First-principles data

1. Ca<sub>3</sub>NbVO<sub>8</sub> (Cm, no. 8): r2SCAN mean distance from V to its 4 nearest neighbours 1.723 Å, mean distance from Nb to its 4 nearest neighbours 1.840 Å